Task: estimate the r²SCAN on r²SCAN+rVV10 geometries result for a C atom (in C3H7O; bonded to 3 H and C; one of 2 alike) of the adsorbed product of the step Ti(OiPr)4 → Ti(OiPr)3* + OiPr* on bare monoclinic HfO2(-111) (coverage 0.76 per nm²) (remark: the product may have lower forms).
Answer: net Bader charge of the carbon atom in the ground state 0.00 e, Bader atomic charge q(C) in the core-hole final state, hole charge counted -1.10 e, gain in QTAIM electron population of the adsorbate due to the core hole (exaggerates the charge transfer) 0.14 and full span of initial-state C 1s XPS shifts within the set of like atoms (highest − lowest) 0.29 eV

Q: What does PBEsol give for a single Co adatom on the Co/Ta(110) surface alloy with 25% Co in the top layer (remark: the same calculation in r2SCAN+rVV10 missed its lab check on metal adatoms; it's partly embedded in the top layer; functionals disagree on its spin; the added element's arrangement is assumed)?
A: The adsorption energy relative to the free atom (negative = bound) is -5.833 eV.

Q: What does r²SCAN+rVV10 give for one triplet O2 molecule in GeS2 with an amorphous structure (most favorable site in one cell, center to nearest glass atom 3.28 Å before insertion, shortest contact after insertion 3.02 Å for O–Ge, no thermal motion) (remark: a learned potential made the glass; the search can miss sites where the gas takes an electron or reacts)?
A: The highest harmonic frequency from the guest-only partial Hessian is 1600 cm-1, the 2nd highest harmonic frequency of the guest (host atoms fixed) is 100 cm-1, the 3rd highest guest harmonic frequency in the frozen-host approximation is 100 cm-1, the rigid-host harmonic frequency ω of guest mode 4 (in descending order of frequency) is 90 cm-1, the rigid-host harmonic frequency ω of guest mode 5 (in descending order of frequency) is 60 cm-1 and the rigid-host harmonic frequency ω of guest mode 6 (in descending order of frequency) is 60 cm-1.

Q: What does PBE0-D3(BJ)//ωB97X-D3(BJ) give for an intermediate of the gas-phase addition CrO2Cl2 + BCl3 → CrO(BCl2O)Cl3 (singlet, with both the old and the new bonds) (remark: not checked against measurements)?
A: The enthalpy change from the free reactants at 298 K is 48.3 kJ mol⁻¹.

Task: estimate the r²SCAN+rVV10 result for the band of the skeletal bend at CH bonded to two C and Ir (mixed with the antisymmetric Ir-C stretch of CH bonded to two C and Ir; skeletal bend at Ir bonded to four C and O; the 4th highest in wavenumber of 4 such; one mode per cell) at the reacting site after the step O-H* + Ir(MeCp)(chd) → O-Ir(chd)* + MeCpH (chd = 1,3-cyclohexadiene) on (101) surface of α-cristobalite SiO2 with 4.9 Q³ silanols/nm² (1.6 nm² per periodic cell) (remark: not checked against measurements; the product may have lower forms).
Answer: infrared intensity per cell for polarization perpendicular to the surface 1.7 km/mol

Q: What does HISS give for an interstitial H atom in zircon-type ZrSiO4 (spin state with total moment 1 μB for defect charge 0 and 0 μB for defect charge -1, metastable form of the defect at charge 0) (remark: one charge is never the lowest (negative U); such values missed their lab check)?
A: The energy released on relaxing charge state 0 from the equilibrium geometry of charge state -1 to its own is 2.23 eV and the energy released on relaxing charge state -1 from the equilibrium geometry of charge state 0 to its own is 2.77 eV.

Task: estimate the r²SCAN result for L1₂ Al3Sc Σ11 (113)[1-10] symmetric tilt grain boundary with W replacing Al (solute concentration per unit boundary area: 0.9 nm⁻²).
Answer: minimum W-Al internuclear distance 2.82 Å, minimum W-Sc internuclear distance 2.89 Å, W solute Bader net charge -1.81 e and grain boundary expansion relative to the clean boundary, measured along the boundary normal 0.01 Å

Task: estimate the r²SCAN result for an In atom (neighbours O at 2.05, 2.06, 2.17 and 2.24 Å; nearest metal Zn at 3.00 Å; 4.99 Å from the defect) at an O vacancy with one H 3.9 Å away (charge 0; as H on metal; the missing O was bonded to 1 In, 2 Ga and 1 Zn; the metals nearest to the vacant site are In at 2.0 Å, Zn at 2.3 Å, Zn at 2.4 Å, In at 2.6 Å and Zn at 3.5 Å) in reduced-density amorphous InGaZnO4 (ρ = 5.24 g cm⁻³) (remark: a learned potential made the glass; it may ionize in a larger cell; this form is never the stable one in HSE06).
Answer: s-like net spin within the atom's PAW radius 0.008 electrons, p spin population ρp inside the atom's PAW sphere 0.002 electrons and d spin density integrated over the atom's PAW sphere 0.000 electrons

Q: What does B3LYP-D4/C-PCM give for the first intermediate in the aqueous cleavage of the Zr-O bond of Zr(OH)3-OZr(OH)3 (a cluster model of ZrO2) by HF2⁻ (6 further explicit waters, etchant at 1 mol/L, a path on which the metal first binds the new group; at this point: with the bond whole and a new group other than water on the metal)?
A: The zirconium–oxygen separation along the bond to the leaving group is 2.160 Å, the internuclear separation R(Zr–F) of the new bond is 2.063 Å and the angle subtended at the central atom by the added group and the leaving group is 87 deg.

Task: estimate the r²SCAN molecular dynamics result for one impact of a neutral 5 eV F atom on MoS2 in the monolayer limit (incident along the normal, aimed at a point 0.1 Å from the highest Mo atom, on a line that passes 1.77 Å from S at the top and 1.80 Å from S at the top, slab at 0 K) (remark: one trajectory, not a mean).
Answer: total kinetic energy of the atoms remaining at the end of the 678 fs trajectory 2.29 eV, increase in potential energy at the end of the 678 fs run 1.22 eV and total energy absorbed by the damping that represents the bulk at the final time of 678 fs 1.40 eV

Task: estimate the transition-state theory with Eckart tunneling on ωB97M-V//ωB97X-D3(BJ) result for gas-phase ligand exchange between AlF3 and SiH(CH3)3 to form AlHF2 and SiF(CH3)3 (remark: not checked against measurements).
Answer: log10 per-collision reaction probability (HPL, 100 °C) -6.2, log10 per-collision reaction probability (HPL, 200 °C) -5.9, log10 per-collision reaction probability (HPL, 300 °C) -5.8 and log10 per-collision reaction probability (HPL, 400 °C) -5.6

Task: estimate the r²SCAN result for an extra Ga atom in amorphous SiOₓ with x = 1.75 (charge +1, mean over cells) (remark: the glass is a bond-switching model).
Answer: saddle-point net spin moment for migration 0.0 μB, closest-atom distance from Ga in the transition-state configuration for migration 2.35 Å and strain energy of the glass at the transition state of migration 0.51 eV

Q: What does r²SCAN ΔSCF on r²SCAN+rVV10 geometries give for a Si atom (bonded to 2 H and 2 N, and to 2 Ru of the surface) of intact adsorbed SiH2(NHtBu)2 on Ru(0001) with 1 ML of H in fcc sites (surface concentration Γ = 0.63 nm⁻²) (remark: its lab check passed, but had no case like this; at best metastable, as a reacted form is lower)?
A: The Si 2p3/2 core-level binding energy (CLBE, Fermi-level reference, aligned to one measured peak) is 100.70 eV.

Q: What does r²SCAN+rVV10 give for the reaction Si-OH + H2S → Si-SH + H2O of one molecule with one Si-OH bond in amorphous SiO2 with one OH group to six Si (modelled as Si36O75H6) (at one 1.61 Å bond picked for a low transition state, with the attacked Si bonded to 4 O, and the leaving O to 1 H and 1 Si at an angle of 119° to the bond) (remark: this method missed its lab check on reaction energies; the glass is a bond-switching model)?
A: The overall reaction energy from the separated molecule and glass to the reacted glass and gaseous by-product (negative if exothermic) is 0.63 eV.

Task: estimate the HSE06 on r²SCAN geometries result for the F-43m phase of AlSb with Mg-for-Al substitution at 6.25% of the Al positions (doping level 1.1×10²¹ cm⁻³) (periodic doping, neutral charge state, lattice vectors held at pristine r2SCAN+rVV10 values, SOC off) (remark: not checked against measurements).
Answer: E_VBM − EF 0.248 eV and CBM position above EF 1.950 eV

Q: What does ωB97M-V//r²SCAN+rVV10 give for acetic acid adsorbed on bare diamond(100), with symmetric dimers (2×1) (molecular adsorption, coverage 0.99 nm⁻²) (remark: the same calculation in r2SCAN+rVV10 missed its lab check; at best metastable, as a reacted form is lower in r2SCAN+rVV10)?
A: The adsorption energy, negative when adsorption is favourable is -2.15 eV.

Task: estimate the G₀W₀@r²SCAN + r²SCAN+rVV10 relaxation energies result for an interstitial P atom in ordered GeSe0.25S0.75 [P-1, No. 2] (ordered alloy) (remark: a lower state may be missing; a charge may not be stable; not converged with the cell's size; not checked against measurements).
Answer: transition level ε(+3/+1) measured from the VBM 0.17 eV

Q: What does PBEsol on r²SCAN geometries give for an interstitial Au atom in niobium diboride [P6/mmm, No. 191] (remark: not checked against measurements; it pushes an atom of B off its site)?
A: The solution energy of Au relative to bulk Au is 9.03 eV.

Q: What does r²SCAN give for the recoil ejection of S from the surface of S/Mo(100) at a coverage of 1.3 atoms/nm² (topmost S, bonded to 5 Mo atoms of the slab, initial velocity along the outward normal, 0.79 nm² supercell, T = 0 K)?
A: The mean d_S-Mo to the surface prior to the kick is 2.61 Å, the net Bader charge of the kicked sulfur atom prior to recoil is -0.93 e and the mean Bader charge ⟨q_Mo⟩ of its bonding partners before the recoil is 0.14 e.

Q: What does PBEsol ΔSCF on r²SCAN+rVV10 geometries give for an F atom (in F4W; bonded to W) of the adsorbed product of the step WF5* → WF4* + F* (earlier: WF6 dissociates at its bond to F) on bare W(110) (coverage 0.88 per nm²) (remark: its lab check passed, but had no case like this; the product may have lower forms)?
A: The F 1s core-level binding energy (CLBE, Fermi-level reference, aligned to one measured peak) is 684.67 eV.

Q: What does HSE06 give for near-interfacial oxygen vacancy in the Al2SiO5/GaN(0001) system (Al2SiO5/GaN interface #2 (N-polar, (000-1)), 1.1 Å on the amorphous Al2SiO5 side) (remark: one site in one model; a metastable level; a lower structure may be missing; this method missed its lab check)?
A: The thermodynamic charge transition level ε(+2/+1) referenced to the GaN valence band maximum is 3.07 eV.

Q: What does rev-vdW-DF2 give for the band of the free N-H stretch of hydrogen-bonded NH2 bonded to Si (the lower in wavenumber of 2 such; one mode per cell) at the reacting site after the step N-HfCl(NH2)2* + NH3 → N-Hf(NH2)3* + HCl (earlier: HfCl4 binds at N-H and loses Cl as HCl, then NH3 replaces the grafted group's Cl with NH2, releasing HCl (twice)) on β-Si3N4(0001) surface terminated with 6.0 NH2 and 6.0 NH per nm² (1.5 nm² per periodic cell) (remark: not checked against measurements; the product may have lower forms)?
A: The infrared intensity per cell for polarization perpendicular to the surface is 0.2 km/mol.

Task: estimate the PBEsol result for wurtzite Al0.67Sc0.33N with Mg on 4.17% of the cation sites and Si on 4.17% of the cation sites (stress-free, one quasi-random Al28Sc16Si2Mg2N48 cell, uniform polarization reversal through the layered hexagonal structure) (remark: not checked against measurements).
Answer: ferroelectric switching energy barrier 55.1 meV per formula unit, ΔE(reversed − initial), same dopant site occupancy 3.7 meV per formula unit and ½ΔP on switching, c-axis component 109.9 μC/cm2

Task: estimate the PW6B95-D3(BJ)//ωB97X-D3(BJ) result for the gas-phase oxidative addition Ir(Me-amd)(CO)2 + Si2H6 → Ir(Me-amd)(SiH3)2(CO)2 (Me-amd: N,N'-dimethylacetamidinate) (remark: the same calculation in ωB97M-V missed its lab check on transition metals' reaction enthalpies).
Answer: enthalpy of reaction at 298 K -91.3 kJ mol⁻¹

Q: What does HSE06 give for a Pd dopant on a Ga site in ZB gallium arsenide (charge -1, spin 1, about C3v symmetry, nucleus: Ga with 4 As at 2.41 to 2.47 Å, 3.95 Å from the atom with the most spin, mean of 3 alike) (remark: the ground state is unsure; sensitive to the k-mesh)?
A: The integrated spin magnetization in the atom's Voronoi volume is 0.012 electrons, the spin-up minus spin-down s occupation in the atom's PAW sphere is 0.004 electrons, the p contribution to the site's PAW-sphere spin magnetisation is 0.009 electrons and the d-projected spin magnetization within the atom's PAW sphere is 0.001 electrons.

Task: estimate the HSE06 result for a Ta dopant on a Zr site complexed with a Si dopant on a Zr site in monoclinic zirconia [P21/c, No. 14] (charge 0, spin 1/2, about C1 symmetry, nucleus: O with 3 Zr at 2.08 to 2.14 Å, 2.79 Å from the atom with the most spin) (remark: this charge is never the stable one).
Answer: principal component of A(¹⁷O) with the smallest absolute value -41.4 MHz, ¹⁷O A-tensor eigenvalue of intermediate magnitude -41.6 MHz, ¹⁷O A-tensor eigenvalue of largest magnitude -55.4 MHz and core-polarization contribution to the ¹⁷O isotropic hyperfine coupling constant 2.94 MHz

Q: What does r²SCAN+rVV10 give for a restructured form of adsorbate-free C54-TiSi2(001) after adsorbing 0.6 S per nm² (1.57 nm² slab cell) (remark: a rebuilt layer, which a real surface needn't reach)?
A: The mean atomic charge (Bader) of added S coordinated by 2 Si and 1 Ti atoms is -1.25 e, the mean length of the S–Ti bonds of added S bonded to 2 Si and 1 Ti is 2.467 Å and the mean S-Si bond length for added S bonded to 2 Si and 1 Ti is 2.293 Å.

Q: What does r²SCAN ΔSCF give for a W dopant on a Hf site complexed with a Sr dopant on a Hf site in ordered Hf0.5Zr0.5O2 [Pc, No. 7] (polar orthorhombic phase, Hf and Zr in alternate (001) planes, charge 0, atom: Sr with 8 O at 2.26 to 3.07 Å, part of the defect) (remark: such values missed their lab check, which had only other elements)?
A: The Sr 3d XPS chemical shift vs. Sr on the Hf site (q = -2) is 0.41 eV, the initial-state term of ΔEB(Sr 3d) (reference: Sr on the Hf site, defect charge -2) is 0.40 eV and the final-state component of the Sr 3d CLS (vs. Sr_Hf with q = -2) is 0.01 eV.

Task: estimate the r²SCAN result for migration of Zn atoms along the symmetric Σ7 [-111] tilt grain boundary on the (321) plane in fcc Rh (remark: this method missed its lab check).
Answer: Q = E_f + Em along [-111] (E_f = 0 if no defect must form) 1.84 eV and Q = E_f + Em along [1-45] (E_f = 0 if no defect must form) 1.84 eV

Q: What does PBEsol give for a single Nb adatom on monolayer h-BN (remark: the same calculation in r2SCAN+rVV10 missed its lab check on metal adatoms)?
A: The adsorption energy relative to the free atom (negative = bound) is -1.117 eV.

Q: What does DD-PBE0 on HSE06 geometries give for Au on Si's site next to Se on Si's site in diamond cubic Si [Fd-3m] (charge +1, spin 1, about C3v symmetry, nucleus: Si with 4 Si at 2.35 to 2.36 Å, 7.71 Å from the atom with the most spin, mean of 6 alike) (remark: the ground state is unsure)?
A: The integrated spin magnetization in the atom's Voronoi volume is 0.016 electrons.

Q: What does PBEsol give for O-deficient orthorhombic Pca2_1 HfO2 with uncompensated vacancies on 3.12% of the O sites (epitaxially constrained to the polar phase's -2% biaxially strained (001) plane, in its own most stable orientation, Hf32O62 cell) (remark: not checked against measurements)?
A: The pseudocubic short-axis length is 4.914 Å, the middle pseudocubic lattice parameter is 5.123 Å and the largest pseudocubic lattice parameter is 5.239 Å.